At the DFT-HSE06 level, Al2Sc3N5 in C2/m (remark: without LO-TO splitting) shows a top zone-centre optical mode of 758 1/cm.
At the r2SCAN+D3(BJ) level, Pd3Sn2S2 in R-3m shows a DOS near EF (about ±0.2 eV) of 0.406 states/eV per atom.
According to DFT-PBEsol, tetragonal LaPdGe2Sn in I4mm has an elastic tensor component C33 of 129.2 GPa, an elastic tensor component C44 of 28.55 GPa, a ν (Hill average) of 0.361, a longitudinal wave speed cL in a polycrystal of 4.067 km/s, a speed of sound (shear waves, polycrystal) of 1.895 km/s and a ΘD (elastic) of 228.2 K.
According to mBEEF, cubic Pd3In in Pm-3m (under uniaxial strain of +1.6% in the [110] direction) has a V/N of 15.9 Å^3/atom.
According to DFT-r2SCAN, hexagonal Hf2GaN in P6_3/mmc has an E_f of -1.22 eV atom⁻¹.
According to DFT-PBEsol, tetragonal Ru5Ni in P4/mmm (lattice parameters set to Fe5Ni values) has a DOS near EF (about ±0.2 eV) of 0.899 states/eV per atom.
At the DFT-r2SCAN level, FrAgCu2TeSe in C2/m (2 + 2 superlattice) shows a V/N of 34.7 Å^3/atom.
At the rVV10 level, monoclinic ScBiSb2Se2Te4 in Pm (+1.5% biaxial strain parallel to (010)) shows a V/N of 32.6 Å^3/atom.